Calculated properties

Crystal, Space group, Method, Photon energy at which the absorption coefficient reaches 10 μm⁻¹ [eV], Optical reflectivity at a wavelength of 589 nm [%], n(589 nm), Imaginary part of the refractive index at 589 nm, n(193 nm), Imaginary part of the refractive index at 193 nm
ordered Mg₀.₇₅Cd₀.₂₅S, P4̄3m, DFT-PBEsol, 3.738, 16.76, 2.387, 0.000, 2.158, 1.656